- Zr4V2CN5 (space group P3m1): r²SCAN ΔHf -1.3 eV/atom
- tetragonal TaAu5 (space group #123): PBEsol (remark: doubtful) electrical resistivity at 300 K 11 uOhm cm
- L12 CrPd3 (space group #221): HSEsol (remark: not the ground state) net magnetic moment μ 0.8 μ_B/atom
- hexagonal HfPtGa (space group #194): MACE-MPA-0 (machine-learned potential) wavenumber of the lowest-lying optical phonon at the Brillouin zone centre (negative if imaginary) -61.05 1/cm
- orthorhombic K4IBrCl2F4 (space group #38), ε_biax = -4.5% in the (001) plane, all other strains zero: PBEsol (remark: without LO-TO splitting) top zone-centre optical mode 368 1/cm
- monoclinic CaLaAgTe3 (space group #11): rSCAN harmonic average of the effective mass of holes over crystal directions 0.443 m0
- orthorhombic Ba2ZnSi (space group #38): vdW-DF2 electronic density of states near the Fermi level (within about 0.2 eV) 0.744 states/eV per atom, ⟨vF⟩ 1.746 10⁵ m/s
- monoclinic HgTlBiSnBr4 (space group #8): HSEsol (remark: doubtful) harmonic average of the effective mass of holes over crystal directions 0.373 m0
- GeSiO4 (space group Cmmm), +1% biaxial strain in the (001) plane: PBEsol (remark: without LO-TO splitting) top zone-centre optical mode 852 1/cm
- triclinic ordered Ba1.5Ca2.5Cd (space group #1): HISS calculated bandgap 0.0 eV
- hexagonal Sr3PdAl3Ge2 (space group #189): r²SCAN ρ 4.764 g/cm3, average distance from each atom to its closest neighbor 2.909 Å, length of lattice vector a 7.223 Å, unit-cell edge length c 4.594 Å, mean bond length between the Sr site and its 15 nearest neighbours 3.433 Å
- tetragonal Bi2O2Te (space group #139): r²SCAN atomic volume 20 Å³/atom
- trigonal In6NP2As3 (space group #156): LC-ωPBE calculated bandgap 3.9 eV
- tetragonal Ru2ZrGe (space group #123): r²SCAN atomic volume 15 Å³/atom
- tetragonal Cu3AgCl4 (space group #121), ε_biax = +1.6% in the (001) plane, all other strains zero: HSE06 average distance from each atom to its closest neighbor 2.418 Å, d_min(Cu–first shell) 2.384 Å, longest Cu–neighbour distance in the first coordination sphere 2.397 Å
- TiNi2Si2 (space group Fmmm): MACE-MPA-0 (machine-learned potential) frequency of the highest optical mode at Γ in the computed cell 479.7 1/cm
- trigonal Y3Sc2GaN6 (space group #156): r²SCAN harmonic average of the effective mass of holes over crystal directions 0.583 m0
- trigonal CsRbLiInH6 (space group #156), biaxially strained by -1.6% in the (0001) plane: PBEsol wavenumber of the lowest-lying optical phonon at the Brillouin zone centre (negative if imaginary) 47.60 1/cm, orientationally averaged electronic relative permittivity εr,∞ 3.853, direction-averaged n(0) 1.963, extraordinary minus ordinary refractive index 0.080
- tetragonal Ca2CuIn (space group #123), in the unit cell of Ca2AgIn: HSE06 (remark: doubtful) ⟨vF⟩ 4.846 10⁵ m/s
- hexagonal Sn2Se (space group #194): r²SCAN atomic volume 27 Å³/atom
- tetragonal LaZn2Sb (space group #123): vdW-DF-C09 calculated bandgap 0.0 eV
- monoclinic BeZnCd4Te6 (space group #8): HSE06 average electron effective mass 0.12 m0
- trigonal ordered Sn0.25Si0.25Ge0.5 (space group #156), at a pressure of 3 GPa: PBEsol atomic volume 24 Å³/atom
- tetragonal ScMn2Si2 (space group #139): HSE06 (remark: doubtful) ΔHf -0.4 eV/atom